Task: estimate the HISS+SOC result for SnHgSe2 (No. 186).
Answer: calculated E_gap 0.72 eV

Task: estimate the r²SCAN result for Ti3CrN4 (No. 221).
Answer: calculated E_gap 0.00 eV

Task: estimate the OFR2 result for rocksalt TaC.
Answer: calculated E_gap 0.00 eV

Task: estimate the HSEsol result for Cd6Te5S (No. 23).
Answer: calculated E_gap 0.84 eV